First-principles data

| Compound | Space group | Case | Theory | Remark | Result |
|---|---|---|---|---|---|
| gaseous [InCl3]2 | - | name: indium trichloride dimer | ωB97M-V without VV10//ωB97X-D3(BJ) | - | permanent dipole moment (PDM) 0.00 D |
| tungstenite (tungsten disulphide) | P6_3/mmc | Se_S defect | HSE06 | - | only thermodynamically stable charge state 0.00 e |
| amorphous In-Ga-Zn oxide (In:Ga:Zn = 3:1:2) | - | O atom (bonded to 3 In and 1 Ga; 3.25 Å from the defect) at an O vacancy (charge 0; the missing O was bonded to 2 In, 1 Ga and 1 Zn; nearest metals Ga at 1.5 Å, In at 1.9 Å, Zn at 2.0 Å, In at 2.6 Å and Ga at 3.0 Å) | r2SCAN | such values missed their lab check; a learned potential made the glass | nuclear quadrupole coupling constant C_Q of ¹⁷O -2.64 MHz; quadrupolar asymmetry 0.50 |
| FSG (SiOF) with 7 at.% F (modeled as Si36F8O68) | - | reaction Si-F + HF → Si-F + HF of one molecule with one Si-F bond, at one 1.58 Å bond picked for a low transition state, with the attacked Si bonded to F at 1.58, O at 1.60, O at 1.61 and O at 1.61 Å, and the leaving F to Si at 1.58 Å, the 1st of 2 such | PBE0-D3(BJ) on r2SCAN+rVV10 geometries | the same calculation in r2SCAN+rVV10 missed its lab check on reaction energies; the glass is a bond-switching model; an exchange, so it measures only a rearrangement of the glass | E(reacted glass) + E(gas-phase by-product) − E(pristine glass) − E(gas-phase reactant) 0.00 eV |
| isolated system of two neutral rhodium atoms | - | lowest electronic state found, relative to the separate atoms | scalar-relativistic CCSD(T) | not checked against measurements; less sure, as one determinant describes the pair poorly | V(r = 0.7 Å) 961.8 eV |
| low-density non-crystalline InGaZnO4 (mass density 5.24 g/cm³) | - | Zn atom (bonded to 4 O; 3.86 Å from the defect) at interstitial H (charge +1; as a hydroxyl; nearest metals Zn at 2.4 Å, Zn at 2.5 Å, In at 2.7 Å, Ga at 3.5 Å and In at 3.6 Å) | HSE06 on r2SCAN geometries | such values missed their lab check; a learned potential made the glass | ⁶⁷Zn NQCC (C_Q) 32.7 MHz |
| 4H-SiC | P63mc | vacancy of Si next to interstitial F, 4H polytype, charge -2, spin 1/2, on the quasi-cubic site of Si, about Cs symmetry, nucleus: Si with 4 C at 1.86 to 1.89 Å, 4.55 Å from the atom with the most spin, mean of 2 alike | DD-PBE0 on HSE06 geometries | - | Voronoi atomic spin population ρ 0.007 electrons |
| Ti_Pt in free-standing monolayer 1T-PtSe2 | - | - | r2SCAN+rVV10+SOC | such values missed their lab check | (+1/0) charge transition level above the VBM -0.31 eV; (+1/0) charge transition level below the CBM 1.70 eV; position of the +1/0 defect transition level relative to E_vac -6.06 eV; (0/-1) charge transition level above the VBM 1.52 eV; (0/-1) charge transition level below the CBM -0.12 eV; position of the 0/-1 defect transition level relative to E_vac -4.23 eV |
| N2* -> 2 N* on Si-terminated NbSi2(10-12) | - | - | rev-vdW-DF2 | - | stretched N–N distance of the dissociating bond in the transition state 1.76 Å; magnitude of the TS imaginary frequency with the slab atoms held fixed 463 cm⁻¹; Bader charge on the adsorbate in the transition state (net) -2.83 e; ZPE(TS) − ZPE(reactant state) -0.05 eV |
| MeSO3H adsorbed on Si(100)-(2×1), with one Cl on each dimer atom | - | coverage 0.85 per nm², intact | r2SCAN+rVV10 | - | net Bader charge of the adsorbate -0.01 e; adsorption-induced vacuum level shift 0.48 eV |
| cobalt disilicide | Fm-3m | fluorite-type structure, under a constant hydrostatic pressure of 4 GPa, in tension along [111], other stresses relaxed, stress and strain counted from the hydrostatic state | RPBE | - | true axial stress σ_t under 1% tensile strain 2.24 GPa; true axial stress σ_t under 2.5% tensile strain 5.25 GPa; true axial stress σ_t under 5% tensile strain 9.25 GPa; true axial stress σ_t under 7.5% tensile strain 10.7 GPa; true axial stress σ_t under 8.8% tensile strain 11.0 GPa; true axial stress σ_t under 9.4% tensile strain 11.0 GPa |
| Al(CH3)2BrCl adsorbed on the Al-terminated Al3Ti(110) surface | - | - | rev-vdW-DF2 | - | minimum adsorbate–surface Br–Al distance 2.59 Å; minimum adsorbate–surface Cl–Al distance 2.42 Å; intramolecular Al–Br bond length of the adsorbed species 2.49 Å; longest Al–C bond in the adsorbed species 1.96 Å; intramolecular Al–Cl bond length of the adsorbed species 2.32 Å |
| acac* → CH3CCHC(CH3)O* + O* on Al/Ni-terminated NiAl(110) | - | acac: acetylacetonate | RPBE//rev-vdW-DF2 | not checked against measurements | energy of reaction with all species adsorbed separately 0.70 eV |
| β-Si3N4(0001) with 6.0 NH2 and 6.0 NH per nm² | - | C atom (in C4H10AlO; bonded to H, O and 2 C) of the adsorbed product of the step N-H* + AlMe2(OiPr) → N-AlMe(OiPr)* + CH4, coverage 0.67 per nm² | r2SCAN+rVV10 | the product may have lower forms | bonded C–H distance 1.10 Å; bonded C–O distance 1.43 Å; minimum C–C bond length 1.52 Å; max. C-C bond distance 1.53 Å; z coordinate relative to the highest non-hydrogen atom of the slab without adsorbate 2.1 Å |
| bare (111)-oriented copper surface | - | ordered monolayer of the carboxylic acid C13H26O2 (R-COOH → RCOO* + ½ H2, R = dodecyl), 5.21 molecules per nm², 2 per cell | optB88-vdW on rev-vdW-DF2 geometries | this kind of calculation missed its lab check; such changes were mostly too negative; noisy by about 0.05 eV | work function change upon coating -1.01 eV |
| gas-phase reaction TeMeI → TeMe + I | - | - | a collision-limit estimate on r2SCAN-D4//PBE0-D3(BJ) | not checked against measurements; spin-orbit coupling is treated only roughly | log10(k∞,max/s⁻¹) at 200 °C -2.5; log10(k∞,max/s⁻¹) at 300 °C 0.6; log10(k∞,max/s⁻¹) at 400 °C 2.8 |
| a free-standing (010) film of 5 cation layers cut from non-polar orthorhombic (Pbcn) ZrO2 | - | indexed on a 5.0 × 5.6 × 5.2 Å cell, bare | one-shot HSE06 on r2SCAN+rVV10 orbitals and geometries | this method missed its lab check; the Pbcn crystal isn't quite a minimum; it may have no barrier to the lower form; only metastable; the k-mesh can miss a band edge | ionization energy from the bulk VBM at the surface with the higher vacuum level 5.95 eV; ionisation energy from the bulk band edge (face with the lower vacuum level) 5.91 eV |
| gaseous SiF3(StBu) | - | name: (tert-butanethiolato)trifluorosilane | B2GP-PLYP-D3(BJ)//ωB97X-D3(BJ) | not checked against measurements | vertical ionization energy 9.79 eV; AIE 9.35 eV; adiabatic EA with the anion optimized to a complex of weakly interacting fragments 0.90 eV; anion vertical detachment energy (anion consists of loosely bound fragments) 3.60 eV |
| the gas-phase dissociative ionization e⁻ + CH2FBr → CH2Br⁺ + F + 2 e⁻ | - | - | B2GP-PLYP-D3(BJ)//ωB97X-D3(BJ) | this method's mean absolute error is over its lab check's limit | minimum energy thermochemically required for the reaction at 0 K 13.16 eV |
| β-gallium(III) oxide | C2/m | Cr_Ga defect, on the Ga site with 4 O neighbours at a mean 1.84 Å, net spin 1 μB at charge +2 and 2 μB at charge +1, in a metastable form at charge +1 | HSE06 | - | (+2/+1) charge transition level above the VBM 1.06 eV; (+2/+1) charge transition level below the CBM 3.15 eV |
| ruthenium metal | P6_3/mmc | Co diffusion via vacancies, on Ru's site, paired with a vacancy of Ru | optB86b-vdW on r2SCAN geometries | - | magnetic moment of Co in the lowest-energy state 0.1 μ_B |
| copper dialuminide | I4/mcm | S_i defect | r2SCAN + defect scattering theory | not checked against measurements | Tr(Δρ_0)/(3c) (c → 0) 13.2 μΩ cm per at.%; dilute-limit defect resistivity per at.% for current along a 13.6 μΩ cm per at.%; Δρ_0,c per at.% in the dilute limit 12.4 μΩ cm per at.% |
| α-AlF3(01-12) at the pentacoordinated surface site | - | ligand transfer F* + AlCl(CH3)2 → CH3* + AlFCl(CH3), which hands CH3 to a top Al atom (originally bonded to 5 F), 1.92 nm² cell | rev-vdW-DF2//r2SCAN+rVV10 | not checked against measurements | reactant adsorption energy before reaction (negative means binding) -1.89 eV; ΔE_r from isolated reactants to desorbed products 0.80 eV; reaction energy to the adsorbed products, referenced to the separated reactants, excluding desorption -1.59 eV; E_des of the gaseous product 2.39 eV |
| amorphous Ta2O5 with 4.7 OH groups per square nanometer | - | reaction O-H* + ZrCp(NMe2)3 → O-Zr(C5H5)(NMe2)2* + HNMe2 (first ligand exchange), 1.27 nm² cell | r2SCAN+rVV10 | not checked against measurements; one patch of a glass that a learned potential made | reactant adsorption energy (negative if bound) -1.52 eV; reaction energy after desorption of the gaseous product, relative to the separated reactants -1.84 eV; reaction energy ΔE, separated reactants → separated products, at the most favorable site found -1.99 eV; reaction energy to the adsorbed product state, referenced to the separated reactants, before desorption -2.84 eV; product desorption energy 1.01 eV |